HSE06+SOC predicts that ZnIn2SnP4 in I-42m has an electrical conductivity per relaxation time σ/τ of the undoped material at 900 K of 0.00065 ×10¹⁸ per Ω m s.